Computed values

We ran DFT-PBEsol on the calcium copper oxide CaCuO2 (P4/mmm) ((100) biaxial strain, ε∥ = -4.5%, ε⊥ = 0) and found that its ⟨dNN⟩ is 1.983 angstrom, its minimum first-shell distance around Ca is 2.367 angstrom and its d_max from Ca to its first coordination shell is 2.434 angstrom.
When Ge2Ga2Se5 (P-3m1) is calculated with DFT (r2SCAN) (remark: doubtful: it includes the strain energy of another functional's geometry), the E_f is -0.4 eV per atom.
We ran DFT-PBE on Hg2PCl (P3m1) and found that its calculated band gap is 0.0 eV.
When CaC2-type BaO2 is calculated with DFT-PBE, the elastic tensor component C33 is 109.7 GPa, the elastic tensor component C44 is 27.22 GPa, the isotropic Poisson ratio (VRH) is 0.278, the speed of sound (longitudinal, polycrystalline) is 4.568 km/s, the transverse sound velocity vt of the polycrystalline aggregate is 2.534 km/s and the Debye temperature derived from elastic moduli is 325.4 K.
When the Mn-Au-Al compound Mn2AuAl (Pmmm) ((001) biaxial strain, ε∥ = +1.5%, ε⊥ = 0) is calculated with DFT-PBEsol (remark: doubtful), the energy difference ΔE with respect to the unstrained lattice is 4.769 meV per atom.
When the Ir-Co compound IrCo (R-3m) is calculated with DFT-PBE, the unit-cell parameter a is 2.666 angstrom, the unit cell dimension c is 12.60 angstrom, the density ρ is 16.13 g cm⁻³ and the ⟨dNN⟩ is 2.604 angstrom.
When orthorhombic LaTaO4 (biaxially strained by -1.5% in the (001) plane) is calculated with DFT-PBE (remark: doubtful), the conduction-band effective mass is 1.31 m0.
We ran SevenNet-l3i5 (machine-learned potential) on Ru4RhCo3 (Pmm2) (+1% biaxial strain in the (001) plane) and found that its volume per atom is 13 Å3/atom.
When Pb2SSe (Fd-3m) is calculated with MS2 (remark: doubtful: it includes the strain energy of another functional's geometry), the energy per atom referenced to the R-3m atomic arrangement is -0.065 meV per atom.
We ran SevenNet-l3i5 (machine-learned potential) on the scandium tantalum oxide ScTaO4 (Cmc2_1) and found that its lowest optical-branch frequency at the BZ center (negative for an imaginary mode) is 28.29 cm-1.
When CrTi2HfN4 (Pmmm) (+2% biaxial strain in the (001) plane) is calculated with DFT-PBEsol, the magnetic moment is 0.2 μB per atom.
When GaAlPSb (Cm) is calculated with HSE06@PBE, the calculated smallest valence-to-conduction band gap at the same k-point is 1.077 eV.
When the La-Hf-Bi compound LaHf3Bi5 (P-62m) (at 4.5 GPa) is calculated with DFT-PBE, the unit-cell parameter a is 9.473 angstrom, the unit cell dimension c is 4.245 angstrom, the density ρ is 8.654 g cm⁻³, the ⟨dNN⟩ is 2.817 angstrom, the minimum first-shell distance around Hf is 2.765 angstrom and the d_max from Hf to its first coordination shell is 2.806 angstrom.
When the indium aluminum oxide InAlO3 (R32) (uniaxial [0001] strain of +2.25%) is calculated with DFT (r2SCAN), the conduction-band effective mass is 0.29 m0.
We ran DFT (r2SCAN) on pyrochlore La2Ti2O7 (Fd-3m) (biaxially strained by +2% in the (110) plane) and found that its density ρ is 5.545 g cm⁻³, its ⟨dNN⟩ is 2.072 angstrom, its minimum first-shell distance around La is 2.271 angstrom, its d_max from La to its first coordination shell is 2.285 angstrom and its ε⊥ (normal to the (110) plane) is -1.451 %. In the lab, unstrained La2Ti2O7 (monoclinic layered perovskite, P21) shows a density of 5.78 g/cm³ (theoretical density from unit cell).
We ran DFT-PBE on Fe2STe (P-6m2) and found that its average DOS within approximately ±0.2 eV of the Fermi level is 1.099 states/eV per atom, its mean Fermi velocity ⟨vF⟩ is 2.359 10⁵ m/s, its spin polarization near EF is -44.96 % and its maximum local spin moment is 2.243 μ_B.